First-principles data

r²SCAN predicts that the (010) surface of MnCu2Zn6 (space group C2/m) (7.6 Å film) (remark: not the ground state) has a work function of 4.28 eV.